First-principles data

compound, system, theory, remark, ΔBE(Ga 2p) relative to the Ga mean in the defect-free film [eV]
non-crystalline In-Ga oxide of metal composition In:Ga = 1:5, "Ga atom (neighbours O at 1.80, 1.83 and 1.85 Å; H at 1.71 Å; nearest metal Ga at 3.04 Å; 1.71 Å from the defect) at an O vacancy holding two H (charge +2; as one H on metal and a hydroxyl; the missing O was bonded to 3 Ga; nearest metals Ga at 1.9 Å, Ga at 1.9 Å, Ga at 3.1 Å, Ga at 3.8 Å and Ga at 3.9 Å)", r²SCAN ΔSCF, "not checked against measurements; a learned potential made the glass; without the cell's charged background, about 0.2 eV higher per unit of positive charge", 0.39
non-crystalline Ga-Zn oxide of metal composition Ga:Zn = 5:1, "Ga atom (with a share of the trapped electrons; neighbours O at 1.85, 1.98 and 1.98 Å; nearest metal Ga at 2.53 Å; 1.54 Å from the defect) at an O vacancy with one H 2.0 Å away (charge -1; as H on metal; the missing O was bonded to 3 Ga; the metals nearest to the vacant site are Ga at 1.2 Å, Ga at 1.5 Å, Ga at 2.9 Å, Ga at 3.3 Å and Ga at 3.5 Å)", HSE06 ΔSCF on r²SCAN geometries, "not checked against measurements; a learned potential made the glass; metals trap two of the electrons; includes a lasting rearrangement of the glass; without the cell's charged background, about 0.2 eV higher per unit of positive charge", -0.27